formula; symmetry; case; functional; remark; result
Fe3Te8; R-3; Ni_{Fe} center, sublattice concentration 1/9; DFT-PBEsol; doubtful; spin polarization around the Fermi energy -21.21 %
ordered Y2Hf0.5Ti0.5IrSi2; I-42m; -; DFT-r2SCAN; -; spin polarization around the Fermi energy 4.96 %
NdCoAsO; P4/nmm; (101) surface, 3.5 Å film; DFT-PBEsol; doubtful: the run may have ended in a false, metastable or unconverged electronic or spin state; spin polarization around the Fermi energy 81.23 %
FeZn2; Cmcm; (001) face, t_film = 10.5 Å; HISS; doubtful; spin polarization around the Fermi energy -17.55 %
CdNi4Yb; F-43m; Fe_{Ni} center, sublattice concentration 1/16; DFT-r2SCAN; 4f moments left out; "spin polarization around the Fermi energy -42.63 %; largest single-site spin moment (m_max) 3.002 μB"
Ga2NiRh3; P-3m1; (11-20) face, t_film = 4.2 Å; DFT-PBEsol; -; "spin polarization around the Fermi energy -4.15 %; largest single-site spin moment (m_max) 0.179 μB"
Al2Co3Ti2; R3m; (11-20) face, t_film = 6.9 Å; DFT-PBEsol; doubtful: two programs disagree under PBEsol; spin polarization around the Fermi energy -11.23 %
MnCo2Sn; Fm-3m; Fe substituting for Co, 1 in 16; DFT-r2SCAN; doubtful: the average over energy may be far from the value at the Fermi level itself, and can even change the other way; spin polarization around the Fermi energy -6.93 %
FeGa5; I4/mcm; In substituting for Ga (2-fold site), 1 in 20; DFT-r2SCAN; doubtful; "spin polarization around the Fermi energy -32.70 %; net spin magnetisation per cell 6.663 μB; largest single-site spin moment (m_max) 1.838 μB"
Sb3Se8V; R-3m; isolated sheet, 1-layer-thick film; HSE06+D3(BJ); doubtful; spin polarization around the Fermi energy -98.66 %
AlCu3Ni; R3m; (11-20) face, t_film = 9.1 Å; DFT-PBEsol; doubtful; spin polarization around the Fermi energy -17.59 %
Co3Mn4Ni; P4/mmm; (110) face, t_film = 8.0 Å; r2SCAN+rVV10; doubtful; spin polarization around the Fermi energy 14.26 %